First-principles data

We ran MACE-MPA-0+D3(BJ) (machine-learned potential) on the (001) facet of Ga2Al2SiO8 (C2/m) (22.4 Å thick film) and found that its surface energy σ is 1.72 J/m^2. When a 2D sheet of Sn3S2Se4 (Cm) (thickness of 2 layers) is calculated with r2SCAN+D3(BJ) (remark: doubtful), the ionization potential (IP) is 6.17 eV. We ran RPBE on the (11-20) facet of MgSnAs2 (R3m) (8.7 Å thick film) and found that its conduction band minimum below the vacuum level is 4.35 eV. We ran DFT (PBEsol) on the (111) facet of bcc Fe (5.6 Å thick film) and found that its mean nearest-neighbour (NN) spacing is 2.360 Å, its slab thickness between the outermost nuclei is 4.695 Å and its closest atom–atom distance is 2.348 Å. We ran DFT-LDA on a 2D sheet of CdI2-type SnSe2 (thickness of 2 layers) and found that its ionization potential (IP) is 6.08 eV. We ran DFT-LDA on SnGe2SeTe2 (P3m1) (remark: doubtful) and found that its directionally averaged hole effective mass (harmonic mean) is 0.098 m_e. We ran PBE+D3(BJ) on GaAlSbP (Cm) (remark: doubtful: it includes the strain energy of another functional's geometry) and found that its ΔH_f is -0.23 eV atom⁻¹. When the (110) facet of CaC2-I (I4/mmm) (8.1 Å thick film) is calculated with LAK (remark: doubtful: it includes the strain energy of another functional's geometry), the surface energy σ is 0.47 J/m^2.